First-principles data

With PBE0-D3(BJ)/SMD//B3LYP-D4 with no outer waters and a literature proton hydration energy, we obtain for the aqueous equilibrium [Y(C6H5O2)(H2O)6]²⁺ + H2O ⇌ [Y(C6H4O2)(H2O)7]⁺ + H⁺ (ligand, in any protonation state: catecholate) (remark: the same calculation in ωB97M-V/SMD missed its lab check; the method's mean absolute error on like measurements is 4.1 log units) a −log₁₀ Ka (T = 25 °C) of 9.7.

Calculations on the reaction CH3(g) + H* → CH4(g) (abstraction by a radical) at a surface Ge atom on H-terminated Ge(001)-(2×1) (2.56 nm² simulation cell) with HSE06-D3(BJ)//r2SCAN+rVV10 with a CCSD(T) cluster correction (remark: r2SCAN+rVV10 missed its lab check on barriers) yield an Ea from the adsorbed state of 0.13 eV, a TS energy vs. separated reactants of -0.03 eV, a reverse reaction barrier relative to the adsorbed product state of 1.65 eV and an overall energy barrier including desorption (largest rise from any state to a later one) of 0.15 eV.

Calculations on an O atom (bonded to 2 In and 1 Ga; 3.62 Å from the defect) at an O vacancy holding two H (charge 0; as two H on metals; the missing O was bonded to 1 In and 2 Ga; nearest metals In at 1.9 Å, Ga at 2.0 Å, Ga at 2.5 Å, Ga at 3.2 Å and Ga at 3.6 Å) in amorphous multicomponent oxide with In, Ga and Zn cations in a mole ratio of 2:3:1 with LAK on r2SCAN geometries (remark: such values missed their lab check; a learned potential made the glass; includes a lasting rearrangement of the glass) yield a nuclear quadrupole coupling constant C_Q of ¹⁷O of 5.33 MHz.

Calculations on silver in an interstitial position in dysprosium(III) oxide (space group Ia-3, #206) with DD-RSH-CAM (remark: a lower state may be missing; the guest may have taken a host atom's site; the carriers may be the host's own; a further charge may be stable; this method missed its lab check) yield a lowest stable defect charge state of -1 e.

Calculations on the aqueous oxidation of the Si-H bond of Si-H at a corner of a ten-atom cage cut from silicon and capped with H, as on a (111) face (a cluster model of silicon) by H2O2 with HCl (3 further explicit waters, etchant at 1 mol/L, its parts already together, one-step oxidation) with PBE0-D3(BJ)/SMD//B3LYP-D4 (remark: this method missed its lab check; the change with temperature is unreliable; B3LYP-D4 and ωB97M-V disagree, so the saddle may be misplaced) yield a lg(k/s⁻¹) per bond from Eyring theory at 80 °C and c(preassociated etchant) = 1 mol/L of -5.5.

Calculations on the gas-phase dissociation Mo(CO)5(thf) → Mo(CO)5 + THF (thf: tetrahydrofuran) with PBE0-D3(BJ)//ωB97X-D3(BJ) (remark: not checked against measurements) yield a D_0 of 1.07 eV.

Calculations on a zinc–vacancy defect pair (Zn(Ga)–Vac(P)) in gallium monophosphide (charge +1, spin 1/2, about C3v symmetry, nucleus: Ga with 3 P at 2.32 Å, with the most spin, mean of 3 alike) with PBEsol on HSE06 geometries (remark: this charge is never the stable one; the isotropic part lacks core polarization) yield an A_iso(⁶⁹Ga) of 104 MHz and a b(⁶⁹Ga) (axial hf term, A∥ = a + 2b) of 35.5 MHz.

With ωB97M-V//r2SCAN+rVV10, we obtain for the reaction O-H* + Ti(NMe2)4 → O-Ti(NMe2)3* + HNMe2 (first ligand exchange) on OH-covered bixbyite Y2O3(111), bridging OH site density 3.1 per nm² (1.94 nm² simulation cell) (remark: not checked against measurements) a reaction energy ΔE, separated reactants → separated products of -1.90 eV, a reaction energy from separated reactants to adsorbed products, before desorption of -2.56 eV and an energy of desorption of the gaseous product of 0.66 eV.

Calculations on a Zn atom (bonded to 4 O; 2.44 Å from the defect) at an O vacancy holding one H (charge -1; as H on metal; the missing O was bonded to 1 Ga and 2 Zn; nearest metals Zn at 1.5 Å, Ga at 1.6 Å, Zn at 1.9 Å, Ga at 3.2 Å and Zn at 3.2 Å) in amorphous GaZnO_x (Ga/Zn = 1/2) with r2SCAN meta-GGA (remark: not checked against measurements; a learned potential made the glass; metals trap two of the electrons, and in HSE06 such forms are almost never as stable as charge +1; without the cell's charged background, about 0.2 eV higher per unit of positive charge; with the core hole its sign may differ) yield an initial-state ΔBE(Zn 1s) vs. the Zn mean in the defect-free film of -0.05 eV and an initial-state ΔBE(Zn 1s) vs. the same atom without the defect of -0.13 eV.

With r2SCAN meta-GGA, we obtain for an O atom (bonded to 2 In, 1 Ga and 1 Zn; 3.54 Å from the defect) at an O vacancy (charge +2; the missing O was bonded to 2 In and 2 Zn; nearest metals Zn at 2.1 Å, In at 2.2 Å, In at 2.4 Å, Zn at 3.1 Å and In at 3.8 Å) in amorphous multicomponent oxide with In, Ga and Zn cations in a mole ratio of 3:1:1 (remark: such values missed their lab check; a learned potential made the glass) a nuclear quadrupole coupling constant C_Q of ¹⁷O of 1.16 MHz and an electric-field-gradient (EFG) asymmetry η of 0.67.

With HISS, we obtain for a regular C-C bond with added H and OH near the interface of SiO2 on the polar faces of 4H-SiC (model 4) (depth 1.1 Å in the 4H-SiC, SiO2 on Si-face (0001), interface 1) (remark: one site in one model; the defect moves or rebonds away from this site; a lower structure may be missing; a nearby site is lower; a lower state of another sort isn't counted; not checked against measurements) a binding energy (positive if bound) relative to a free H atom and a free OH radical (charge +2 before and after) of 5.03 eV and a binding energy (positive if bound) relative to a free H atom and a free OH radical (Fermi level at the VBM of 4H-SiC) of 5.03 eV.

With r2SCAN meta-GGA, we obtain for silver interstitial migration in rutile germanium oxide (path: the lowest for long-range travel along one line, charge +2) (remark: not checked against measurements) a diffusion barrier of 0.31 eV and a migration volume (positive if pressure raises the barrier) of -0.3 Å³.

With HSE06//r2SCAN+rVV10, we obtain for the GaN(0001) surface precovered with 3/4 ML NH2 and 1/4 ML NH3 atop Ga, with 3.8 HCl per nm² then adsorbed (in-plane supercell area: 1.05 nm2) (remark: a rebuilt layer, which a real surface needn't reach; the polar slab has an unscreened field) a valence-band maximum (VBM) of the upper half-slab on the absolute vacuum scale of -6.94 eV and a LUMO energy of the top half of the slab with respect to the vacuum level of -2.92 eV.

With DD-RSH-CAM, we obtain for Fe on Al's site in rhombohedral LaAlO3 (space group R-3c) (remark: a further charge may be stable; this method missed its lab check) an upper limit of the stable charge-state range of 3 e and a lowest stable defect charge state of -1 e.

Calculations on a single Ir atom adsorbed at the B step edge (triangular microfacet) of Zr(0001) with DFT (PBEsol) (remark: the same calculation in r2SCAN+rVV10 missed its lab check on metal adatoms) yield an adsorption energy at the step foot, relative to the free atom (negative = bound) of -9.591 eV.

With r2SCAN+rVV10 on rescaled rev-vdW-DF2 geometries, we obtain for atomic C on the Si/Ti-terminated C54-TiSi2(131) surface (with a < b < c, C at 1.4 atoms/nm², most stable configuration) (remark: the same calculation in rev-vdW-DF2 missed its lab check on pure metals) an energy of adsorption per C atom from CH4 gas, releasing 2 H2 to the gas phase (negative for an exothermic reaction) of 1.84 eV.

Calculations on the etch step (*Si)(*SiH)2Si• + F2(g) → (*Si)(*SiH)2SiF + F(g) (the dangling bond taking F from F2) on hydrogen-terminated silicon (110) with one Si-H bond per top-layer atom (lateral cell size: 1.25 nm²) with RPBE//r2SCAN+rVV10 (remark: r2SCAN+rVV10 missed its lab check on barriers; no saddle was found; other bonds change too; semilocal DFT tends to lower or remove radicals' barriers) yield an overall energy barrier (largest increase from any state to a subsequent one, including desorption) of 3.44 eV.

With harmonic transition-state theory on r2SCAN+rVV10//rev-vdW-DF2, we obtain for the surface step CH3C* + O* → CH2C* + OH* on the (100) face of rhodium (remark: the same calculation in rev-vdW-DF2 missed its lab check on barriers) a log10 of the forward rate coefficient in s⁻¹ per surface site at 200 °C, for unit coverages of the reactants of -1.5, a log10 of the forward rate coefficient in s⁻¹ per surface site at 300 °C, for unit coverages of the reactants of 0.8, a log10 of the forward rate coefficient in s⁻¹ per surface site at 400 °C, for unit coverages of the reactants of 2.4 and a log10 of the backward rate constant in site⁻¹ s⁻¹ at 300 °C and unit coverages of 2.5.

With r2SCAN meta-GGA, we obtain for a tantalum-for-zirconium substitution in zirconium boride (space group P6/mmm, #191) (chemical potentials bounded by the elemental phases or spontaneous vacancy formation, competing compounds not considered) (remark: not checked against measurements; may not be converged with the cell's size) a solution energy of Ta under Zr-rich conditions, relative to bulk Ta of 1.01 eV and a solution energy of Ta under B-rich conditions, relative to bulk Ta of -2.19 eV.

With r2SCAN+rVV10//rev-vdW-DF2, we obtain for H2* → 2 H* on Al-terminated RuAl(100) with 14.9 Al atoms per nm² preadsorbed (periodic surface cell of 1.07 square nanometres) (remark: not checked against measurements; the layer is metastable) a reaction energy relative to isolated adsorbed species, without coadsorbate interactions of -0.52 eV.

Calculations on the gas-phase dissociative ionization e⁻ + MoO(NMe2) → MoO + NMe2⁺ (rearranged) + 2 e⁻ with CCSD(T)//ωB97X-D3(BJ) (remark: not checked against measurements; some of this molecule's thresholds have a large triples correction) yield a thermochemical threshold at 0 K of 9.47 eV.

With r2SCAN+rVV10, we obtain for the reaction Co(C5H5)(CO)* → Co(C5H5)* + CO* (further dissociation; following CoCp(CO)2 → Co(C5H5)(CO)* + CO*; the grafted Co is bonded to three Cu of the surface) on Cu(111) clean surface (0.88 nm² simulation cell) a R(Co-C) in the transition-state geometry, bond broken of 2.55 Å and a lower bound on the imaginary frequency of the transition state of 213 cm^-1.

With r2SCAN meta-GGA, we obtain for the 12 non-hydroxyl O atoms (those within 4 Å of the defect) at interstitial H (charge +1; as a hydroxyl; nearest metals Zn at 2.2 Å, In at 2.5 Å, Zn at 2.5 Å, In at 2.5 Å and In at 2.6 Å) in amorphous multicomponent oxide with In, Ga and Zn cations in a mole ratio of 5:1:6 (remark: not checked against measurements; a learned potential made the glass; without the cell's charged background, about 0.2 eV higher per unit of positive charge) a mean initial-state O 1s core-level shift (CLS) in binding energy vs. the same atoms without the defect of 0.17 eV.

Calculations on an O atom (of a hydroxyl; neighbours Ga at 1.87 Å (which has 4 O), Zn at 2.10 Å (5 O); H at 0.985 Å; 0.98 Å from the defect) at interstitial H (charge +1; as a hydroxyl; nearest metals Ga at 2.4 Å, Ga at 2.8 Å, Ga at 2.8 Å, Zn at 2.8 Å and Ga at 2.9 Å) in amorphous multicomponent oxide with In, Ga and Zn cations in a mole ratio of 1:2:1 (1 eV smearing, energy calibration from the experimental ZnO peak position) with r2SCAN with half a core hole (remark: not checked against measurements; a learned potential made the glass; includes a lasting rearrangement of the glass) yield an O K-edge σ_abs at peak 1 of 2 of 1.12 Mb and an O K-edge XAS peak cross-section (peak 2 of 2) of 1.25 Mb.